Simulation summary

Compound  Case  Functional  Remark  Distance from the Ag atom to its nearest neighbour, O (charge +4) [Å]  Distance from the Ag atom to its nearest neighbour, O (charge +1) [Å]  Distance from the Ag atom to its nearest neighbour, O (charge -1) [Å]
rhombohedral YOF  interstitial Ag (Ag$_\text{i}$)  HSE06 hybrid DFT  this charge state isn't settled  2.05  2.22  2.46